Ba$_3$Ge$_5$ [No. 63], r2SCAN structure, axes b < a < c | LAK + Boltzmann transport with a constant mean free path (remark: the same calculation in r2SCAN missed its lab check; a component's sign depends on the scattering that is assumed) | normal Hall coefficient at 295 K (low field along a, negative for n-type conduction): 3.82 ×10⁻¹⁰ m³/C | low-field Hall coefficient R$_0$ for H ∥ b at T = 295 K: 4.76 ×10⁻¹⁰ m³/C | weak-field ordinary Hall constant at 295 K for a c-axis field (positive if hole-like): -2.50 ×10⁻¹⁰ m³/C | direction-averaged ordinary low-field Hall coefficient R$_H$ at 295 K (negative for electrons): 2.03 ×10⁻¹⁰ m³/C
Li4La3Ge4 [Immm], r2SCAN structure, axes a < b < c | PBEsol + Boltzmann transport with a constant mean free path (remark: the same calculation in r2SCAN missed its lab check; so anisotropic that a polycrystal's value can lie far from the mean) | normal Hall coefficient at 295 K (low field along a, negative for n-type conduction): -5.43 ×10⁻¹⁰ m³/C | low-field Hall coefficient R$_0$ for H ∥ b at T = 295 K: 12.5 ×10⁻¹⁰ m³/C | weak-field ordinary Hall constant at 295 K for a c-axis field (positive if hole-like): 16.7 ×10⁻¹⁰ m³/C | direction-averaged ordinary low-field Hall coefficient R$_H$ at 295 K (negative for electrons): 7.90 ×10⁻¹⁰ m³/C
LaAuIn [P-62m], r2SCAN structure | r2SCAN+SOC + Boltzmann transport with a constant relaxation time (remark: the same calculation in r2SCAN missed its lab check on Hall coefficients for a constant mean free path; so anisotropic that a polycrystal's value can lie far from the mean) | normal Hall coefficient at 295 K (low field along a, negative for n-type conduction): 3.36 ×10⁻¹⁰ m³/C | weak-field ordinary Hall constant at 295 K for a c-axis field (positive if hole-like): 20.8 ×10⁻¹⁰ m³/C | direction-averaged ordinary low-field Hall coefficient R$_H$ at 295 K (negative for electrons): 9.17 ×10⁻¹⁰ m³/C
In$_4$Lu$_5$Ni$_2$ [No. 55], r2SCAN structure, axes c < a < b | HSE06 + Boltzmann transport with a constant relaxation time (remark: the same calculation in r2SCAN missed its lab check on Hall coefficients for a constant mean free path; so anisotropic that a polycrystal's value can lie far from the mean) | normal Hall coefficient at 295 K (low field along a, negative for n-type conduction): -1.22 ×10⁻¹⁰ m³/C | low-field Hall coefficient R$_0$ for H ∥ b at T = 295 K: 2.38 ×10⁻¹⁰ m³/C | weak-field ordinary Hall constant at 295 K for a c-axis field (positive if hole-like): -0.972 ×10⁻¹⁰ m³/C | direction-averaged ordinary low-field Hall coefficient R$_H$ at 295 K (negative for electrons): 0.065 ×10⁻¹⁰ m³/C
cubic CTa, r2SCAN structure | r2SCAN+SOC + Boltzmann transport with a constant mean free path (remark: the same calculation in r2SCAN missed its lab check) | ordinary R$_H$ (295 K, B → 0): -0.966 ×10⁻¹⁰ m³/C
NSr$_2$ [No. 166], r2SCAN structure | PBEsol + Boltzmann transport with a constant relaxation time (remark: the same calculation in r2SCAN missed its lab check on Hall coefficients for a constant mean free path; without dispersion, so weakly bound layers or chains may lie too far apart; so anisotropic that a polycrystal's value can lie far from the mean) | normal Hall coefficient at 295 K (low field along a, negative for n-type conduction): -8.36 ×10⁻¹⁰ m³/C | weak-field ordinary Hall constant at 295 K for a c-axis field (positive if hole-like): -5.97 ×10⁻¹⁰ m³/C | direction-averaged ordinary low-field Hall coefficient R$_H$ at 295 K (negative for electrons): -7.56 ×10⁻¹⁰ m³/C
Heusler Ni2ZrIn [Fm-3m], r2SCAN structure | LAK + Boltzmann transport with a constant relaxation time (remark: the same calculation in r2SCAN missed its lab check on Hall coefficients for a constant mean free path; the mean Hall coefficient's sign depends on the scattering that is assumed) | ordinary R$_H$ (295 K, B → 0): 0.166 ×10⁻¹⁰ m³/C
LaRe2Si2 [Imma], r2SCAN structure, axes a < b < c | HSE06 + Boltzmann transport with a constant relaxation time (remark: the same calculation in r2SCAN missed its lab check on Hall coefficients for a constant mean free path; a component's sign depends on the scattering that is assumed; so anisotropic that a polycrystal's value can lie far from the mean) | normal Hall coefficient at 295 K (low field along a, negative for n-type conduction): -7.43 ×10⁻¹⁰ m³/C | low-field Hall coefficient R$_0$ for H ∥ b at T = 295 K: -0.962 ×10⁻¹⁰ m³/C | weak-field ordinary Hall constant at 295 K for a c-axis field (positive if hole-like): 1.78 ×10⁻¹⁰ m³/C | direction-averaged ordinary low-field Hall coefficient R$_H$ at 295 K (negative for electrons): -2.21 ×10⁻¹⁰ m³/C
hexagonal close-packed Zr | PBEsol + Boltzmann transport with electron-phonon scattering (remark: the same calculation in r2SCAN missed its lab check on Hall coefficients for a constant mean free path) | normal Hall coefficient at 295 K (low field along a, negative for n-type conduction): -2.15 ×10⁻¹⁰ m³/C | weak-field ordinary Hall constant at 295 K for a c-axis field (positive if hole-like): 3.93 ×10⁻¹⁰ m³/C | direction-averaged ordinary low-field Hall coefficient R$_H$ at 295 K (negative for electrons): -0.123 ×10⁻¹⁰ m³/C
Al$_3$B$_2$Ru$_4$ [No. 123], r2SCAN structure | HSE06 + Boltzmann transport with a constant mean free path (remark: the same calculation in r2SCAN missed its lab check; the mean Hall coefficient's sign depends on the scattering that is assumed; so anisotropic that a polycrystal's value can lie far from the mean) | normal Hall coefficient at 295 K (low field along a, negative for n-type conduction): 5.01 ×10⁻¹⁰ m³/C | weak-field ordinary Hall constant at 295 K for a c-axis field (positive if hole-like): 1.51 ×10⁻¹⁰ m³/C | direction-averaged ordinary low-field Hall coefficient R$_H$ at 295 K (negative for electrons): 3.84 ×10⁻¹⁰ m³/C
CsCl-type CuSc, r2SCAN structure | HSE06 + Boltzmann transport with a constant mean free path (remark: the same calculation in r2SCAN missed its lab check) | ordinary R$_H$ (295 K, B → 0): 0.311 ×10⁻¹⁰ m³/C
HfAs2 [Pnma], r2SCAN structure, axes b < a < c | r2SCAN+SOC + Boltzmann transport with a constant relaxation time (remark: the same calculation in r2SCAN missed its lab check on Hall coefficients for a constant mean free path; a component's sign depends on the scattering that is assumed; so anisotropic that a polycrystal's value can lie far from the mean) | normal Hall coefficient at 295 K (low field along a, negative for n-type conduction): 97.1 ×10⁻¹⁰ m³/C | low-field Hall coefficient R$_0$ for H ∥ b at T = 295 K: 2.15 ×10⁻¹⁰ m³/C | weak-field ordinary Hall constant at 295 K for a c-axis field (positive if hole-like): 40.8 ×10⁻¹⁰ m³/C | direction-averaged ordinary low-field Hall coefficient R$_H$ at 295 K (negative for electrons): 46.7 ×10⁻¹⁰ m³/C